Calculations on Fe₂MgO₆Pd in R3 with r2SCAN+U shifted to the HSE06 gap yield a direct optical absorption onset E_onset at 1 μm⁻¹ of 2.76 eV, a computed E_onset − E_g of 0.03 eV, a direct optical absorption onset E_onset at 10 μm⁻¹ of 2.80 eV, a direct absorption coefficient at 589 nm of 0.00 per μm and a limiting efficiency of a 0.5-micrometre-thick solar cell based on the direct absorption spectrum of 7.7 %.
With r2SCAN shifted to the HSE06 gap, we obtain for M'-gadolinium tantalate a direct optical absorption onset E_onset at 1 μm⁻¹ of 6.15 eV, a computed E_onset − E_g of 0.48 eV, a direct optical absorption onset E_onset at 10 μm⁻¹ of 6.31 eV, a direct absorption coefficient at 589 nm of 0.00 per μm and a limiting efficiency of a 0.5-micrometre-thick solar cell based on the direct absorption spectrum of 0.0 %.
Calculations on C₁₀H₁₄O₃Se in P1̄ with r2SCAN+rVV10 shifted to the HSE06 gap yield a direct optical absorption onset E_onset at 1 μm⁻¹ of 5.57 eV, a computed E_onset − E_g of 0.88 eV, a direct optical absorption onset E_onset at 10 μm⁻¹ of 6.22 eV, a direct absorption coefficient at 589 nm of 0.00 per μm and a limiting efficiency of a 0.5-micrometre-thick solar cell based on the direct absorption spectrum of 0.0 %.
Calculations on C₁₈H₁₄CuN₈ in P1̄ with r2SCAN+rVV10 shifted to the HSE06 gap yield a direct optical absorption onset E_onset at 1 μm⁻¹ of 4.41 eV, a computed E_onset − E_g of 0.42 eV, a direct optical absorption onset E_onset at 10 μm⁻¹ of 5.67 eV, a direct absorption coefficient at 589 nm of 0.00 per μm and a limiting efficiency of a 0.5-micrometre-thick solar cell based on the direct absorption spectrum of 0.0 %.
Calculations on C₁₂H₁₄CuN₄O₄ in Fdd2 with r2SCAN+rVV10 shifted to the HSE06 gap yield a direct optical absorption onset E_onset at 1 μm⁻¹ of 4.29 eV, a computed E_onset − E_g of 0.01 eV, a direct optical absorption onset E_onset at 10 μm⁻¹ of 4.29 eV, a direct absorption coefficient at 589 nm of 0.00 per μm and a limiting efficiency of a 0.5-micrometre-thick solar cell based on the direct absorption spectrum of 0.0 %.
With r2SCAN+rVV10 shifted to the HSE06 gap, we obtain for BrCsI₂Rb₂ in I4/mmm a direct optical absorption onset E_onset at 1 μm⁻¹ of 4.96 eV, a computed E_onset − E_g of 0.04 eV, a direct optical absorption onset E_onset at 10 μm⁻¹ of 5.75 eV, a direct absorption coefficient at 589 nm of 0.00 per μm and a limiting efficiency of a 0.5-micrometre-thick solar cell based on the direct absorption spectrum of 0.0 %.
Calculations on fergusonite gadolinium niobate with r2SCAN shifted to the HSE06 gap yield a direct optical absorption onset E_onset at 1 μm⁻¹ of 5.38 eV, a computed E_onset − E_g of 0.13 eV, a direct optical absorption onset E_onset at 10 μm⁻¹ of 5.66 eV, a direct absorption coefficient at 589 nm of 0.00 per μm and a limiting efficiency of a 0.5-micrometre-thick solar cell based on the direct absorption spectrum of 0.0 %.
With r2SCAN+rVV10 shifted to the HSE06 gap, we obtain for BaCeCl6 in C2/m a direct optical absorption onset E_onset at 1 μm⁻¹ of 3.16 eV, a computed E_onset − E_g of 0.18 eV, a direct optical absorption onset E_onset at 10 μm⁻¹ of 3.42 eV, a direct absorption coefficient at 589 nm of 0.00 per μm and a limiting efficiency of a 0.5-micrometre-thick solar cell based on the direct absorption spectrum of 2.9 %.
With r2SCAN shifted to the HSE06 gap + spin-orbit coupling, we obtain for Cl₆KPbY in P3̄1c a direct optical absorption onset E_onset at 1 μm⁻¹ of 4.81 eV, a computed E_onset − E_g of 0.04 eV, a direct optical absorption onset E_onset at 10 μm⁻¹ of 4.81 eV, a direct absorption coefficient at 589 nm of 0.00 per μm and a limiting efficiency of a 0.5-micrometre-thick solar cell based on the direct absorption spectrum of 0.0 %.
Calculations on Ba9La2S12 in C2/m with r2SCAN+rVV10 shifted to the HSE06 gap yield a direct optical absorption onset E_onset at 1 μm⁻¹ of 3.31 eV, a computed E_onset − E_g of 0.16 eV, a direct optical absorption onset E_onset at 10 μm⁻¹ of 3.50 eV, a direct absorption coefficient at 589 nm of 0.00 per μm and a limiting efficiency of a 0.5-micrometre-thick solar cell based on the direct absorption spectrum of 2.0 %.
Calculations on C5H5CdIN6O in P21/c with r2SCAN+rVV10 shifted to the HSE06 gap yield a direct optical absorption onset E_onset at 1 μm⁻¹ of 3.48 eV, a computed E_onset − E_g of 0.10 eV, a direct optical absorption onset E_onset at 10 μm⁻¹ of 3.67 eV, a direct absorption coefficient at 589 nm of 0.00 per μm and a limiting efficiency of a 0.5-micrometre-thick solar cell based on the direct absorption spectrum of 1.4 %.
Calculations on Nb₂O₁₅P₄ in P2₁ with r2SCAN shifted to the HSE06 gap yield a direct optical absorption onset E_onset at 1 μm⁻¹ of 5.42 eV, a computed E_onset − E_g of 0.08 eV, a direct optical absorption onset E_onset at 10 μm⁻¹ of 5.69 eV, a direct absorption coefficient at 589 nm of 0.00 per μm and a limiting efficiency of a 0.5-micrometre-thick solar cell based on the direct absorption spectrum of 0.0 %.